Calculated properties

Q: What does HSE06+D3 give for an atomically thin sheet of TiHf₂Se₆ (P-31m, #162) (2 layers)?
A: The avg. NN distance rNN is 2.586 Å, the geometric thickness (center to center of the outermost atoms) is 9.409 Å and the average interlayer spacing is 6.324 Å.